First-principles data

crystal  method  remark  result
the reaction CCHCCHCHCHCO* → CHCHCHCCHC* + CO* on Rh(111)  RPBE//rev-vdW-DF2  not checked against measurements  reaction energy relative to isolated adsorbed species, without coadsorbate interactions -0.60 eV
cyclo[CH(SiI)CHCHCHCH]* → cyclo[CH(Si)CHCHCHCH]* + I* on Ni-terminated δ-Ni2Si(100) (axes b < a < c)  harmonic transition-state theory on optB88-vdW//rev-vdW-DF2  the same calculation in rev-vdW-DF2 missed its lab check on barriers  log10 of the forward rate coefficient in s⁻¹ at 200 °C 11.0; log10 of the forward rate coefficient in s⁻¹ at 300 °C 11.2; log10 of the forward rate coefficient in s⁻¹ at 400 °C 11.4; base-10 logarithm of the per-site reverse rate constant in s⁻¹ at 300 °C and unit coverages 4.0